With PBEsol on HSE06 geometries, we obtain for the nitrogen–hydrogen complex (N(O)–H(i)) in monoclinic hafnium dioxide (space group P21/c) (charge +1, spin 1/2, on the O site with 3 Hf at a mean 2.08 Å, about C1 symmetry, nucleus: H with 1 N at 1.03 Å and 1 Hf at 2.47 Å, part of the defect, 1.03 Å from the atom with the most spin) (remark: this charge is never the stable one) an isotropic ¹H hyperfine coupling a of -33.2 MHz, an axial ¹H hyperfine coupling b (A∥ = a + 2b) of 21.1 MHz and a net spin on the atom (in its Voronoi cell) of 0.035 electrons. With r2SCAN on HSE06 geometries, we obtain for the carbon–hydrogen complex (C(Si)–H(i)) in diamond cubic silicon (space group Fd-3m) (charge 0, spin 1/2, about C3v symmetry, nucleus: H with 1 C at 1.12 Å, part of the defect, 2.14 Å from the atom with the most spin) an isotropic ¹H hyperfine coupling a of -28.9 MHz, an axial ¹H hyperfine coupling b (A∥ = a + 2b) of 17.9 MHz and a net spin on the atom (in its Voronoi cell) of 0.124 electrons. With PBEsol on HSE06 geometries, we obtain for the aluminum–hydrogen complex (Al(Si)–H(i)) in α-quartz silicon dioxide (space group P3221) (charge -1, spin 1/2, about C1 symmetry, nucleus: H with 6 O at 2.24 to 2.48 Å, 1 Al at 2.44 Å and 1 Si at 2.53 Å, part of the defect and with the most spin) (remark: this charge is never the stable one) an isotropic ¹H hyperfine coupling a of 1320 MHz, an axial ¹H hyperfine coupling b (A∥ = a + 2b) of 2.26 MHz and a net spin on the atom (in its Voronoi cell) of 0.789 electrons. Calculations on a vacancy of O next to interstitial H in monoclinic ZrO2 (space group P21/c) (charge -2, spin 1/2, on the O site with 4 Zr at a mean 2.21 Å, about C1 symmetry, nucleus: H with 2 Zr at 1.98 to 2.07 Å and 1 O at 2.27 Å, part of the defect, 3.49 Å from the atom with the most spin) with DD-PBE0 on HSE06 geometries yield an isotropic ¹H hyperfine coupling a of 3.38 MHz, an axial ¹H hyperfine coupling b (A∥ = a + 2b) of 1.77 MHz and a net spin on the atom (in its Voronoi cell) of 0.018 electrons.